When CaNbF6 [P-1, No. 2] is calculated with r²SCAN shifted to the HSE06 gap, the theoretical blueshift of the absorption onset from the bandgap is 0.11 eV, the lowest photon energy with direct absorption coefficient α_dir ≥ 10 μm⁻¹ is 2.38 eV, the direct absorption coefficient at 589 nm is 0.00 per μm and the maximum theoretical PV efficiency for a 0.5-micrometer-thick absorber (direct absorption only) is 3.3 %.

We ran r²SCAN+rVV10 shifted to the HSE06 gap on CuIn3P2Te2 [P-4m2] and found that its theoretical blueshift of the absorption onset from the bandgap is 0.04 eV, its lowest photon energy with direct absorption coefficient α_dir ≥ 10 μm⁻¹ is 2.09 eV, its direct absorption coefficient at 589 nm is 10 per μm and its maximum theoretical PV efficiency for a 0.5-micrometer-thick absorber (direct absorption only) is 24.4 %.

When vonsenite (Fe3O2(BO3)) is calculated with r²SCAN+U shifted to the HSE06 gap, the theoretical blueshift of the absorption onset from the bandgap is 0.00 eV, the lowest photon energy with direct absorption coefficient α_dir ≥ 10 μm⁻¹ is 1.80 eV, the direct absorption coefficient at 589 nm is 2.6 per μm and the maximum theoretical PV efficiency for a 0.5-micrometer-thick absorber (direct absorption only) is 26.4 %.

We ran r²SCAN+U shifted to the HSE06 gap on BaHoFe4O7 [P1] (remark: 4f levels left out) and found that its theoretical blueshift of the absorption onset from the bandgap is 0.29 eV, its lowest photon energy with direct absorption coefficient α_dir ≥ 10 μm⁻¹ is 2.30 eV, its direct absorption coefficient at 589 nm is 0.00 per μm and its maximum theoretical PV efficiency for a 0.5-micrometer-thick absorber (direct absorption only) is 14.0 %.

We ran r²SCAN shifted to the HSE06 gap on Li3CeY2S6 [C2/m, No. 12] and found that its theoretical blueshift of the absorption onset from the bandgap is 0.26 eV, its lowest photon energy with direct absorption coefficient α_dir ≥ 10 μm⁻¹ is 5.38 eV, its direct absorption coefficient at 589 nm is 0.00 per μm and its maximum theoretical PV efficiency for a 0.5-micrometer-thick absorber (direct absorption only) is 5.0 %.

When C16H13BF2O3 [P-1, No. 2] is calculated with r²SCAN+rVV10 shifted to the HSE06 gap, the theoretical blueshift of the absorption onset from the bandgap is 0.12 eV, the lowest photon energy with direct absorption coefficient α_dir ≥ 10 μm⁻¹ is 2.86 eV, the direct absorption coefficient at 589 nm is 0.00 per μm and the maximum theoretical PV efficiency for a 0.5-micrometer-thick absorber (direct absorption only) is 9.6 %.

When La4Mn3TiO12 [P-1, No. 2] is calculated with r²SCAN+U shifted to the HSE06 gap, the theoretical blueshift of the absorption onset from the bandgap is 0.32 eV, the lowest photon energy with direct absorption coefficient α_dir ≥ 10 μm⁻¹ is 1.86 eV, the direct absorption coefficient at 589 nm is 13 per μm and the maximum theoretical PV efficiency for a 0.5-micrometer-thick absorber (direct absorption only) is 22.2 %.

We ran r²SCAN+rVV10 shifted to the HSE06 gap on Rb7O2I3 [Cmmm] and found that its theoretical blueshift of the absorption onset from the bandgap is 0.34 eV, its lowest photon energy with direct absorption coefficient α_dir ≥ 10 μm⁻¹ is 4.63 eV, its direct absorption coefficient at 589 nm is 0.52 per μm and its maximum theoretical PV efficiency for a 0.5-micrometer-thick absorber (direct absorption only) is 14.6 %.

When ScPSe4 [C2/m, No. 12] is calculated with r²SCAN+rVV10 shifted to the HSE06 gap, the theoretical blueshift of the absorption onset from the bandgap is 0.46 eV, the lowest photon energy with direct absorption coefficient α_dir ≥ 10 μm⁻¹ is 2.28 eV, the direct absorption coefficient at 589 nm is 4.0 per μm and the maximum theoretical PV efficiency for a 0.5-micrometer-thick absorber (direct absorption only) is 19.9 %.

When Mg3PuN4 [P2/c, No. 13] is calculated with r²SCAN shifted to the HSE06 gap, the theoretical blueshift of the absorption onset from the bandgap is 0.25 eV, the lowest photon energy with direct absorption coefficient α_dir ≥ 10 μm⁻¹ is 1.82 eV, the direct absorption coefficient at 589 nm is 6.8 per μm and the maximum theoretical PV efficiency for a 0.5-micrometer-thick absorber (direct absorption only) is 22.5 %.

When HfTiCl6 [P-31c, No. 163] is calculated with r²SCAN+U+rVV10 shifted to the HSE06 gap, the theoretical blueshift of the absorption onset from the bandgap is 0.06 eV, the lowest photon energy with direct absorption coefficient α_dir ≥ 10 μm⁻¹ is 2.47 eV, the direct absorption coefficient at 589 nm is 2.1 per μm and the maximum theoretical PV efficiency for a 0.5-micrometer-thick absorber (direct absorption only) is 16.0 %.

When K2BaCdBiSb [Pmc21, No. 26] is calculated with r²SCAN+rVV10 shifted to the HSE06 gap, the theoretical blueshift of the absorption onset from the bandgap is 0.10 eV, the lowest photon energy with direct absorption coefficient α_dir ≥ 10 μm⁻¹ is 1.62 eV, the direct absorption coefficient at 589 nm is 31 per μm and the maximum theoretical PV efficiency for a 0.5-micrometer-thick absorber (direct absorption only) is 10.8 %.